Computed values

orthorhombic RhCaSe3 (space group Cmcm, orthorhombic) was studied in SevenNet-l3i5 (machine-learned potential), where its lowest Γ-point phonon frequency excluding acoustic modes (imaginary reported as negative) equals 49.98 1/cm.